1. ScVGe (P4/nmm): DFT-r2SCAN CIE L* 77, a* 1, CIELAB yellow-blue coordinate b* -2, chroma in the CIE L*a*b* colour space 3
2. CaYMgZn (F-43m): DFT-r2SCAN CIE L* 75, a* 0.00, CIELAB yellow-blue coordinate b* -2, chroma in the CIE L*a*b* colour space 2